DFT results

RhAl3 in P6_3/mmc
functional: PBEsol
average volume per atom: 15 Å³/atom

PdNi5Te6Se2 in R3m, at 0.5 GPa
functional: r2SCAN
average volume per atom: 21 Å³/atom